Q: What does r²SCAN give for Y₄Zr₃O₁₂ (P1̄)?
A: The r2SCAN electronic dielectric constant is 4.21.

Q: What does r²SCAN+rVV10 give for Tl₃SiTe₃ (P1̄)?
A: The net spin moment is 0.00 Bohr magnetons per atom.

Q: What does r²SCAN give for Zr₂Ti₃Ge₄ (P2₁/c)?
A: The net spin moment is 0.00 Bohr magnetons per atom.

Q: What does r²SCAN give for CaInF5 (C2/c)?
A: The formation energy is -3.41 eV atom⁻¹.

Task: estimate the r²SCAN result for Zr6Pd7Al16 (Fm-3m).
Answer: average volume per atom 16.3 Å3/atom

Task: estimate the HSE06, with r²SCAN's spin-orbit correction result for BaCu₂Te₂ (Pnma).
Answer: calculated cell absorber E_g 1.05 eV

Q: What does r²SCAN+rVV10 give for K₃GeTe₃ (C2/c)?
A: The net spin moment is 0.00 Bohr magnetons per atom.

Task: estimate the r²SCAN result for TiTaC₂ (P4/mmm).
Answer: crystallographic density D_x 9.85 g cm⁻³, energy relative to the most stable decomposition products -1 meV atom⁻¹, cohesive energy E_c 7.87 eV atom⁻¹ and N(E_F) 0.29 per eV per atom

Q: What does r²SCAN give for ZrZnGa₂ (P4/mmm)?
A: The shear elastic modulus is 73 GPa and the modulus of elasticity in tension is 180 GPa.

Task: estimate the the RPA on formation and cohesion (on r²SCAN's orbitals) result for ZrTi₂Ni (Cmcm).
Answer: cohesive energy in the random-phase approximation 5.03 eV atom⁻¹

Task: estimate the r²SCAN result for Sc4Te3Se (Cmmm).
Answer: crystallographic density D_x 5.49 g cm⁻³, energy relative to the most stable decomposition products 75 meV atom⁻¹ and N(E_F) 0.62 per eV per atom

Q: What does r²SCAN give for YCu₄In (F4̄3m)?
A: The crystallographic density D_x is 8.22 g cm⁻³, the energy relative to the most stable decomposition products is -28 meV atom⁻¹, the cohesive energy E_c is 3.99 eV atom⁻¹ and the N(E_F) is 0.04 per eV per atom.

Q: What does r²SCAN+U give for Fe₄(PO₄)₃ (Cc)?
A: The crystallographic density D_x is 3.75 g cm⁻³ and the energy relative to the most stable decomposition products is 16 meV atom⁻¹.

Task: estimate the r²SCAN+rVV10 result for the (110) surface of KInSe₂ (I4/mcm) (remark: may be polar).
Answer: surface energy γ 0.99 J/m2

Task: estimate the r²SCAN result for the (331) surface of C15 HfCo₂ (Fd3̄m).
Answer: vacuum work function 3.88 eV

Task: estimate the r²SCAN result for the (011) surface of Ca₂AlCrO₅ (Ima2) (remark: may be polar).
Answer: surface energy γ 1.64 J/m2